Compound	System	Functional	Remark	Preferred charge state with EF at the top of the valence band of orthorhombic Hf₀.₅Zr₀.₅O₂ [e]	Thermodynamically stable charge state at EF = E_CBM of orthorhombic Hf₀.₅Zr₀.₅O₂ [e]
O vacancy near the interface of orthorhombic Hf₀.₅Zr₀.₅O₂(100) on amorphous Al₂O₃	0.1 Å into the amorphous Al2O3 from interface 2, at a site bonded to 2 Al + 1 Hf + 1 Zr	DFT-HSE06	one site in one model; shallow levels aren't counted; a lower structure may be missing; a broken-symmetry spin state	2	-2